compound & space group & system & method & remark & result \\
\hline
InGaAl2Sb4 (indium gallium aluminum antimonide) & #82 & - & PET-OMat-S (machine-learned potential) & - & B_0 46 GPa \\
TiSi5C6 & P3m1 & - & PET-OMAD-S (machine-learned potential) & - & formation energy per atom -0.20 eV/atom \\
FeVF6 (iron vanadium fluoride) & #225 & - & HLE17 & not the ground state & highest spin moment of any atom 4.161 μ_B \\
Cd2HgZn3Te6 (cadmium mercury zinc telluride) & #156 & - & HSE06 hybrid DFT & - & calculated minimum direct band gap 1.236 eV \\
ordered Ba0.25Ca0.75Te & #123 & - & CAM-B3LYP+SOC & - & calculated minimum direct band gap 4.578 eV; shear modulus (VRH average) 22.91 GPa; VRH-averaged elastic modulus E 56.63 GPa; C11 63.99 GPa; C12 28.04 GPa; C13 14.50 GPa \\
Fe-Rh-In compound FeRh2In & #123 & [100] axis strained uniaxially by -1.5% & HSE06 hybrid DFT & - & lowest zone-center optical phonon frequency (negative if imaginary) 133.3 cm^-1 \\
Hf-Ni-Ag compound HfNiAg & #107 & - & AM05 & - & DOS within ~0.2 eV of E_F 0.371 states/eV per atom; mean Fermi speed 5.020 10⁵ m/s \\
Cr2InGaO6 (chromium indium gallium oxide) & #6 & same cell size and shape as Mo2InGaO6 & r2SCAN meta-GGA & doubtful: the cells may differ in a second way, such as a distortion that only some of them made, so their differences needn't come from the stated change & lowest zone-center optical phonon frequency (negative if imaginary) 67.86 cm^-1 \\
HgZn3Se2Te2 & P3m1 & +3% uniaxial strain along [11-20] & HSE06 hybrid DFT & - & calculated band gap E_g 0.49 eV \\
LaAlO3 (lanthanum aluminum oxide) & #74 & - & PET-OMat-S (machine-learned potential) & without LO-TO splitting & highest optical phonon frequency at Γ 728 cm^-1 \\
Lu2TaNbO8 (lutetium tantalum niobium oxide) & #3 & - & r²SCAN+D3(BJ) & - & formation energy per atom -3.50 eV/atom \\
Mo-Ru-Ag compound Mo6RuAg & #200 & - & BEEF-vdW & - & formation energy per atom 0.26 eV/atom \\
Cd2Mg3S3Se2 & Imm2 & - & GW (G0W0@r²SCAN) & doubtful: differences from other cells or methods may come from unequal k-meshes, smearings or other settings & calculated band gap E_g 3.21 eV \\
Mg-Ti-Rh-Al compound MgTiRhAl & #216 & - & r2SCAN meta-GGA & - & calculated minimum direct band gap 1.496 eV \\
ZnLaLuSiO6 & #146 & - & r2SCAN meta-GGA & - & m_e* 0.51 mₑ \\
NiCu2Zn & Fm-3m & - & PET-OMat-S (machine-learned potential) & - & lowest zone-center optical phonon frequency (negative if imaginary) 168.8 cm^-1 \\